## sodium orthostannate (Na4SnO4) in P-1, triclinic, (010) surface plane, top layer O, then O and 2 Na, from the bulk band edges
r²SCAN results
ionization energy: 6.6 eV